Calculated properties

With r2SCAN with spin–orbit coupling, we obtain for C18H20Cu2I2N2O4S2 (space group P-1) a valence spin splitting of 0.00 meV, a valence spin splitting coefficient α of 0.00 eV Å, a conduction spin splitting of 0.00 meV and a conduction spin splitting coefficient α of 0.00 eV Å. With r2SCAN with spin–orbit coupling, we obtain for RbK2InCl6 (space group R3) a valence spin splitting of 18 meV, a valence spin splitting coefficient α of 0.08 eV Å and a conduction spin splitting of 0.00 meV. With r2SCAN with spin–orbit coupling, we obtain for Na(NH3)I (space group P21/m) a valence spin splitting of 0.00 meV, a valence spin splitting coefficient α of 0.00 eV Å, a conduction spin splitting of 0.00 meV and a conduction spin splitting coefficient α of 0.00 eV Å. With r2SCAN with spin–orbit coupling, we obtain for RbGeIBr2 (space group P21/m) a valence spin splitting of 0.00 meV, a valence spin splitting coefficient α of 0.00 eV Å, a conduction spin splitting of 0.00 meV and a conduction spin splitting coefficient α of 0.00 eV Å.